Q: What does PBEsol give for Mg2ScPO2 [No. 139] (under an applied pressure of 4 GPa)?
A: The D(E) averaged from about 0.2 eV below to about 0.2 eV above E_F is 0.018 states/eV per atom.

Q: What does r²SCAN give for TaTiN2 [Cm]?
A: The D(E) averaged from about 0.2 eV below to about 0.2 eV above E_F is 0.550 states/eV per atom.